orthorhombic CrAs2 in Pnnm
functional: PET-OMat-S (machine-learned potential)
remark: not the ground state
shear modulus (VRH average): 66.08 GPa
VRH Young's modulus: 165.2 GPa
energy difference ΔE with respect to the C2/m phase: 26.42 meV/atom
Poisson's ratio (Voigt–Reuss–Hill average): 0.250
longitudinal wave speed cL in a polycrystal: 5.570 km s⁻¹
polycrystalline transverse sound velocity: 3.215 km s⁻¹

Tl2CuMnCl6 in C2/m, spins parallel
functional: DFT-r2SCAN
largest local magnetic moment (spin contribution): 4.121 Bohr magnetons

Nb2TiWC4 in P3m1
functional: DFT-PBEsol
mean atomic volume: 12 Å^3/atom

SmPdGe in Cmcm, on the lattice of SmAuGe
functional: DFT-PBEsol
⟨dNN⟩: 2.775 Å
⟨dNN⟩ (Pd site, 3-fold coordination): 2.562 Å

tetragonal O in I4/mmm, at 4 GPa, started as I4/mmm
functional: DFT (LDA)
mean atomic volume: 9 Å^3/atom

hexagonal Cu7Au in P-6m2
functional: DFT-r2SCAN
volumetric mass density: 10.78 g/cm^3
⟨dNN⟩: 2.552 Å
a: 5.200 Å
c-axis length: 4.221 Å
⟨dNN⟩ (Au site, 12-fold coordination): 2.612 Å

hexagonal ZrNbGaC in P-6m2
functional: PET-OMat-S (machine-learned potential)
formation energy per atom: -0.7 eV atom⁻¹

ZnInGaSe3Te in P1, +2.4% uniaxial strain along [100]
functional: PBEsol+D3(BJ)
conduction-band effective mass: 0.13 m0